Simulation summary

RuCd2 (P4/mmm), on the lattice of RuIn2 by DFT (PBEsol) -> average DOS within approximately ±0.2 eV of the Fermi level 0.833 states/eV per atom, intraband plasma frequency ωp (isotropic average) 5.036 eV, ħω_p,ab 5.084 eV, Drude plasma energy ħω_p along the c axis 4.938 eV, (ρλ)_avg over directions 10.25 10⁻¹⁶ Ω m², basal-plane ρλ 10.23 10⁻¹⁶ Ω m²